Crystal; Space group; System; Theory; Remark; Result
ruthenium monoaluminide (RuAl); Pm-3m; under (110)[1-11] shear, all other stress components relaxed; r2SCAN; "not checked against measurements; approximate; only a few wavevectors were tested"; "soft-phonon-limited theoretical strength (true stress) 16.8 GPa; γ_eng at first instability 18.4 %"
elemental rhodium (Rh); Fm-3m; uniaxial strain ⊥ (100), zero transverse strain; r2SCAN; "not checked against measurements; run without spin, though a magnetic state lies lower at the highest stress; approximate; only a few wavevectors were tested"; "soft-phonon-limited theoretical strength (true stress) 34.6 GPa; engineering strain at which the crystal first becomes unstable in tension 11.6 %"